First-principles data

Formula, Case, Functional, Remark, Thermodynamic threshold (T = 0 K) [eV]
gas-phase negative ion formation via e⁻ + SOBr2 → SOBr + Br⁻, -, ωB97M-V//ωB97X-D3(BJ), not checked against measurements, -1.73
electron ionization of gaseous Ni(CO)2(PF3) with neutral loss of Ni(CO)(PF3) to leave CO⁺ and 2 free electrons, -, r2SCAN-D4//ωB97X-D3(BJ), not checked against measurements, 15.70
gas-phase ion-pair formation e⁻ + GeMe3Br → GeMe3⁺ + Br⁻ + e⁻, -, B2GP-PLYP-D3(BJ)//ωB97X-D3(BJ), not checked against measurements, 6.91
gas-phase dissociative ionization e⁻ + SiEtF3 → SiEtF2⁺ + F + 2 e⁻, -, r2SCAN-D4//ωB97X-D3(BJ), not checked against measurements, 14.48
gas-phase dissociative electron attachment e⁻ + WF6(NMe3) → WF5(NMe3)⁻ + F, -, ωB97M-V//ωB97X-D3(BJ), not checked against measurements, 1.89
gas-phase dissociative electron attachment e⁻ + SiMeEt → SiMe + C2H5⁻, -, PBE0-D3(BJ)//ωB97X-D3(BJ), not checked against measurements, 3.25
gas-phase dissociative ionization e⁻ + Si(NH2)(NMe2)3 → Si(NH2)(NMe2)2⁺ + NMe2 + 2 e⁻, -, B2GP-PLYP-D3(BJ)//ωB97X-D3(BJ), not checked against measurements, 9.14
the gas-phase dissociative ionization e⁻ + TiCl2(OH) → TiCl2 + OH⁺ + 2 e⁻, -, B2GP-PLYP-D3(BJ)//ωB97X-D3(BJ), not checked against measurements, 17.88
B(GeH3)Cl⁺ formation from gas-phase B(GeH3)Cl2 (e⁻ + B(GeH3)Cl2 → B(GeH3)Cl⁺ + Cl + 2e⁻), -, B2GP-PLYP-D3(BJ)//ωB97X-D3(BJ), not checked against measurements, 11.81
gas-phase ion-pair formation e⁻ + Se(vinyl)Cl → Se(vinyl)⁺ (rearranged) + Cl⁻ + e⁻, -, B2GP-PLYP-D3(BJ)//ωB97X-D3(BJ), not checked against measurements; a ground state's spin is unsure, 7.42
electron-attachment-induced fragmentation of vapor-phase PFBr into PBr⁻ and neutral F, -, B2GP-PLYP-D3(BJ)//ωB97X-D3(BJ), not checked against measurements, 3.52
gas-phase ion-pair formation e⁻ + RuMeF3 → RuF3⁻ + CH3⁺ + e⁻, -, r2SCAN-D4//ωB97X-D3(BJ), not checked against measurements; a ground state's spin is unsure, 9.62
"Br⁻ formation from gaseous SiFBrI2 by electron-induced ion-pair dissociation, leaving SiFI2⁺", -, r2SCAN-D4//ωB97X-D3(BJ), not checked against measurements, 8.04
gas-phase dissociative electron attachment e⁻ + Zn(acac)2 → Zn(acac) + acac⁻, acac: acetylacetonato, r2SCAN-D4//ωB97X-D3(BJ), not checked against measurements, 1.49
gas-phase dissociative electron attachment e⁻ + Mo(iPrCp)2 → Mo(iPrCp) + iPrCp⁻, -, ωB97M-V//ωB97X-D3(BJ), not checked against measurements, 3.88
gas-phase ion-pair formation e⁻ + nBuSH → CH3CH2CH2CH2S⁺ (rearranged) + H⁻ + e⁻, parent molecule: 1-butanethiol, B2GP-PLYP-D3(BJ)//ωB97X-D3(BJ), not checked against measurements, 9.23
gas-phase dissociative ionization e⁻ + GaMe2Et → GaMeEt + CH3⁺ + 2 e⁻, -, B2GP-PLYP-D3(BJ)//ωB97X-D3(BJ), not checked against measurements, 12.93
gas-phase ion-pair formation e⁻ + Si(iPr)Cl2 → Si(iPr)Cl⁺ + Cl⁻ + e⁻, -, B2GP-PLYP-D3(BJ)//ωB97X-D3(BJ), not checked against measurements, 7.99
the gas-phase dissociative electron attachment e⁻ + InMe2(OH) → InMe2⁻ + OH, -, ωB97M-V//ωB97X-D3(BJ), not checked against measurements, 2.76
gas-phase dissociative ionization e⁻ + Si(CH2Ph)(OMe)3 → Si(CH2Ph)(OMe)2 + OCH3⁺ (rearranged) + 2 e⁻, -, r2SCAN-D4//ωB97X-D3(BJ), not checked against measurements, 12.32
gas-phase dissociative ionization e⁻ + MoCp(CO) → Mo(CO)⁺ + Cp + 2 e⁻, -, B2GP-PLYP-D3(BJ)//ωB97X-D3(BJ), not checked against measurements; a ground state's spin is unsure; spin-contaminated, 10.78
gas-phase dissociative ionization e⁻ + Si(NH2)(OMe)2 → Si(NH2)(OMe) + OCH3⁺ (rearranged) + 2 e⁻, -, B2GP-PLYP-D3(BJ)//ωB97X-D3(BJ), not checked against measurements, 9.99
the gas-phase dissociative electron attachment e⁻ + ZrClI → ZrCl + I⁻, -, B2GP-PLYP-D3(BJ)//ωB97X-D3(BJ), not checked against measurements; a ground state's spin is unsure, 1.17
electron-induced heterolysis Co(SiH3)(CO)2 → Co(CO)2⁺ + SiH3⁻ in the gas phase, -, ωB97M-V//ωB97X-D3(BJ), not checked against measurements; a ground state's spin is unsure, 7.19